Computed values

- scandium sodium niobium oxide (ScNaNb2O7) [C2]: PBEsol atomic volume 14.5 A^3/atom